{"formula": "orthorhombic strontium bismuth tantalate", "sg": "Aea2, No. 41", "xc": "r²SCAN", "electron effective mass along the c axis [m0]": 0.33, "electron effective mass along a [m0]": 0.35}